Simulation summary

transition-state theory on r2SCAN+rVV10 predicts that the reaction Si-C + H2 → Si-H + H-C of one molecule with one Si-C bond in hydrogen-free a-SiOC containing 9 at.% carbon (Si$_{42}$C$_{10}$O$_{64}$ cell) (at one 1.98 Å bond picked for a low transition state and for a low product, with the attacked Si bonded to 3 O and 1 C, and the leaving C to 4 Si at angles of 108°, 108° and 120° to the bond) (remark: not checked against measurements; the glass is a bond-switching model; other bonds change too; may be several orders of magnitude too high; no tunnelling or back reaction) has a log10 of the rate constant in s⁻¹ (once the molecule is beside the bond, 25 °C) of -22.6 and a log10 of the rate per bond in s⁻¹ (in equilibrium with the gas at 1 bar, 25 °C) of -24.7.

DD-PBE0 gives interstitial H in amorphous InGaZnO4 (cooled at 270 K/ps) (mean over samples, Fermi level at the conduction band minimum, against ½H2) (remark: a learned potential made the glass; the activation energy is too high, to judge by measurements) a lowest formation energy plus long-range migration barrier (charge +1) of 0.66 eV.